amorphous multicomponent oxide with In, Ga and Zn cations in a mole ratio of 1:1:2, O atom (bonded to 2 In, 1 Ga and 1 Zn; 3.89 Å from the defect) at an O vacancy (charge 0; the missing O was bonded to 1 In and 2 Zn; nearest metals Zn at 1.9 Å, Zn at 2.0 Å, Ga at 2.7 Å, In at 2.7 Å and Zn at 3.5 Å) by r2SCAN (remark: such values missed their lab check; a learned potential made the glass) -> quadrupole coupling C_Q of ¹⁷O -1.89 MHz, field-gradient asymmetry η 0.82
amorphous In-Ga mixed oxide with a molar In-to-Ga ratio of 1:5, O atom (bonded to 1 In and 2 Ga; 2.76 Å from the defect) at an O vacancy holding one H (charge +1; as H on metal; the missing O was bonded to 1 In and 2 Ga; nearest metals Ga at 1.6 Å, In at 2.3 Å, Ga at 2.7 Å, Ga at 2.9 Å and Ga at 3.2 Å) by HSE06 on r2SCAN geometries (remark: such values missed their lab check; a learned potential made the glass; includes a lasting rearrangement of the glass) -> quadrupole coupling C_Q of ¹⁷O -4.92 MHz
amorphous In-Ga-Zn oxide (In:Ga:Zn = 1:1:4), O atom (bonded to 4 Zn at 1.95 to 2.02 Å), defect-free, quenched sample 6 by r2SCAN with semicore states (remark: such values missed their lab check; a learned potential made the glass) -> quadrupole coupling C_Q of ¹⁷O 1.93 MHz
amorphous Ga-Zn mixed oxide with a molar Ga-to-Zn ratio of 2:1, O atom (bonded to 2 Ga and 1 Zn at 1.85 to 1.96 Å), pristine, quenched model 7 by LAK on r2SCAN geometries (remark: such values missed their lab check; a learned potential made the glass) -> quadrupole coupling C_Q of ¹⁷O 5.48 MHz
amorphous multicomponent oxide with In, Ga and Zn cations in a mole ratio of 2:1:2, O atom (bonded to 2 In and 1 Zn; 2.96 Å from the defect) at an O vacancy (charge +2; the missing O was bonded to 3 In and 1 Zn; nearest metals Zn at 2.0 Å, In at 2.2 Å, In at 2.6 Å, Zn at 2.8 Å and In at 3.2 Å) by r2SCAN (remark: such values missed their lab check; a learned potential made the glass) -> quadrupole coupling C_Q of ¹⁷O 3.79 MHz, field-gradient asymmetry η 0.03
amorphous multicomponent oxide with In, Ga and Zn cations in a mole ratio of 5:1:6, O atom (neighbours Ga at 1.84 Å (which has 4 O), Zn at 2.01 Å (4 O), In at 2.11 Å (5 O); 3.6 Å from the defect) at an O vacancy holding one H (charge -1; as H on metal; the missing O was bonded to 4 Zn; nearest metals Zn at 1.8 Å, Zn at 1.9 Å, Zn at 2.1 Å, Zn at 2.1 Å and Ga at 3.5 Å) by LAK on r2SCAN geometries (remark: such values missed their lab check; a learned potential made the glass; it may ionize in a larger cell; metals trap two of the electrons, and in HSE06 such forms are almost never as stable as charge +1) -> quadrupole coupling C_Q of ¹⁷O 5.25 MHz, field-gradient asymmetry η 0.39
amorphous In-Ga mixed oxide with a molar In-to-Ga ratio of 3:1, O atom (neighbours In at 2.09 Å (which has 5 O), In at 2.16 Å (6 O), In at 2.21 Å (5 O); 2.58 Å from the defect) at interstitial H (charge -1; as H on metal; nearest metals In at 1.7 Å, In at 2.0 Å, In at 3.0 Å, In at 3.3 Å and In at 3.4 Å) by LAK on r2SCAN geometries (remark: such values missed their lab check; a learned potential made the glass; usually not the lowest form at this charge) -> quadrupole coupling C_Q of ¹⁷O 3.99 MHz, field-gradient asymmetry η 0.38
amorphous In-Zn mixed oxide with a molar In-to-Zn ratio of 2:1, O atom (bonded to 3 In at 2.07 to 2.09 Å), pristine, quenched model 7 by LAK on r2SCAN geometries (remark: such values missed their lab check; a learned potential made the glass) -> quadrupole coupling C_Q of ¹⁷O 3.99 MHz
amorphous multicomponent oxide with In, Ga and Zn cations in a mole ratio of 10:1:1, O atom (bonded to 4 In; to 3 In without the defect; 2.98 Å from the defect) at an O vacancy holding two H (charge +2; as one H on metal and a hydroxyl; the missing O was bonded to 2 In and 1 Ga; nearest metals Ga at 1.8 Å, In at 2.0 Å, In at 2.3 Å, In at 3.2 Å and In at 3.5 Å) by r2SCAN (remark: such values missed their lab check; a learned potential made the glass) -> quadrupole coupling C_Q of ¹⁷O -1.95 MHz, field-gradient asymmetry η 0.66
amorphous In-Zn mixed oxide with a molar In-to-Zn ratio of 5:1, O atom (bonded to 2 In and 1 Zn at 1.93 to 2.10 Å), pristine, quenched model 6 by r2SCAN with semicore states (remark: such values missed their lab check; a learned potential made the glass) -> quadrupole coupling C_Q of ¹⁷O 5.37 MHz
amorphous multicomponent oxide with In, Ga and Zn cations in a mole ratio of 1:3:6, O atom (bonded to 2 Ga and 2 Zn; 3.26 Å from the defect) at interstitial H (charge +1; as a hydroxyl; nearest metals Zn at 2.3 Å, Ga at 2.5 Å, Ga at 2.6 Å, Zn at 2.7 Å and Ga at 3.1 Å) by LAK on r2SCAN geometries (remark: such values missed their lab check; a learned potential made the glass) -> quadrupole coupling C_Q of ¹⁷O -3.77 MHz
amorphous In-Ga mixed oxide with a molar In-to-Ga ratio of 1:2, O atom (bonded to 3 Ga at 1.80 to 2.22 Å), pristine, quenched model 3 by r2SCAN with semicore states (remark: such values missed their lab check; a learned potential made the glass) -> quadrupole coupling C_Q of ¹⁷O 5.05 MHz
amorphous Ga-Zn oxide (Ga:Zn = 1:1), O atom (bonded to 2 Ga and 1 Zn; 1.71 Å from the defect) at interstitial H (charge +1; as a hydroxyl; nearest metals Zn at 2.3 Å, Ga at 2.6 Å, Ga at 2.6 Å, Zn at 2.6 Å and Zn at 2.7 Å) by LAK on r2SCAN geometries (remark: such values missed their lab check; a learned potential made the glass) -> quadrupole coupling C_Q of ¹⁷O 4.44 MHz
amorphous In-Ga mixed oxide with a molar In-to-Ga ratio of 2:1, O atom (bonded to 1 In and 2 Ga at 1.85 to 2.14 Å), pristine, quenched model 3 by LAK on r2SCAN geometries (remark: such values missed their lab check; a learned potential made the glass) -> quadrupole coupling C_Q of ¹⁷O -2.66 MHz
amorphous In-Ga-Zn oxide (In:Ga:Zn = 2:3:1), O atom (bonded to 1 In and 2 Ga; 2.88 Å from the defect) at an O vacancy (charge +2; the missing O was bonded to 1 In, 1 Ga and 1 Zn; nearest metals Zn at 1.7 Å, Ga at 1.9 Å, In at 2.3 Å, Ga at 3.5 Å and Ga at 3.8 Å) by LAK on r2SCAN geometries (remark: such values missed their lab check; a learned potential made the glass) -> quadrupole coupling C_Q of ¹⁷O 4.81 MHz
amorphous multicomponent oxide with In, Ga and Zn cations in a mole ratio of 3:1:2, O atom (bonded to 2 In and 2 Zn; 3.36 Å from the defect) at interstitial H (charge +1; as a hydroxyl; nearest metals Zn at 2.4 Å, Zn at 2.5 Å, Zn at 2.7 Å, Zn at 2.8 Å and Ga at 3.1 Å) by LAK on r2SCAN geometries (remark: such values missed their lab check; a learned potential made the glass; the sign means little, as η is near 1) -> quadrupole coupling C_Q of ¹⁷O -2.05 MHz